Calculated properties

| crystal | symmetry | case | functional | remark | (0/−) level relative to the valence band maximum [eV] | (0/−) level's depth below the conduction band minimum [eV] |
|---|---|---|---|---|---|---|
| Na2PdO2 | No. 71 | vacant Na site | DFT-HSE06 | further charges may be stable | 0.59 | 2.52 |